We ran N12 on Au2GaS3 (space group Cc) and found that its density of electronic states g(E) within roughly 0.4 eV on either side of the Fermi level is 0.308 states/eV per atom.

We ran mTASK on MgLu2B6 (space group P63/mmc) and found that its density of electronic states g(E) within roughly 0.4 eV on either side of the Fermi level is 0.210 states/eV per atom.

When ScTiRu6B (space group P4/nmm) is calculated with LDA, the density of electronic states g(E) within roughly 0.4 eV on either side of the Fermi level is 1.200 states/eV per atom.

We ran SOGGA on C14H14N4Se6 (space group P-1) and found that its density of electronic states g(E) within roughly 0.4 eV on either side of the Fermi level is 0.133 states/eV per atom.

When Au3InSn3 (space group R-3) is calculated with r2SCAN-L, the density of electronic states g(E) within roughly 0.4 eV on either side of the Fermi level is 0.423 states/eV per atom.

We ran PBEsol on NbMoSe4 (space group P-3m1) and found that its density of electronic states g(E) within roughly 0.4 eV on either side of the Fermi level is 0.402 states/eV per atom.

When MoSn3Se8 (space group P3m1) is calculated with HSE06 (remark: doubtful: the average over energy may be far from the value at the Fermi level itself, and can even change the other way), the density of electronic states g(E) within roughly 0.4 eV on either side of the Fermi level is 0.145 states/eV per atom.

When SnGe6S2Se5 (space group C2/m) is calculated with PBEsol, the density of electronic states g(E) within roughly 0.4 eV on either side of the Fermi level is 0.069 states/eV per atom.

We ran PBEsol on NbCo6Ti5 (space group Cmmm) (at 4 GPa) (remark: doubtful: the average over energy may be far from the value at the Fermi level itself, and can even change the other way) and found that its density of electronic states g(E) within roughly 0.4 eV on either side of the Fermi level is 1.159 states/eV per atom.

When Ga6N2P3Sb (space group Pm) is calculated with HSE06, the density of electronic states g(E) within roughly 0.4 eV on either side of the Fermi level is 0.059 states/eV per atom.

When Sc2In2Al3As7 (space group Cm) is calculated with LDA, the density of electronic states g(E) within roughly 0.4 eV on either side of the Fermi level is 0.337 states/eV per atom.

When MoSn3S6Se2 (space group C2/m) (at 3 GPa) is calculated with LDA, the density of electronic states g(E) within roughly 0.4 eV on either side of the Fermi level is 0.531 states/eV per atom.

We ran PBEsol on Ti3Ni4Ge4 (space group Immm) (at 6 GPa) (remark: doubtful: the average over energy may be far from the value at the Fermi level itself, and can even change the other way) and found that its density of electronic states g(E) within roughly 0.4 eV on either side of the Fermi level is 0.576 states/eV per atom.

We ran PBEsol on TaNb2Ru8Co (space group Cm) (-1.5% biaxial strain in the (001) plane) and found that its density of electronic states g(E) within roughly 0.4 eV on either side of the Fermi level is 1.093 states/eV per atom, its E_strain is 12.74 meV per atom and its mean in-plane normal stress in the tension-positive convention is -9.763 GPa.

When HfTe5 (space group Cmcm) (on the lattice of CrTe5) is calculated with BEEF-vdW, the density of electronic states g(E) within roughly 0.4 eV on either side of the Fermi level is 0.194 states/eV per atom.

We ran PBEsol on NbCo5 (space group Cmmm) (spins ferromagnetic) and found that its density of electronic states g(E) within roughly 0.4 eV on either side of the Fermi level is 1.166 states/eV per atom, its spin polarization near EF is -32.80 % and its maximum local spin moment is 1.188 μB.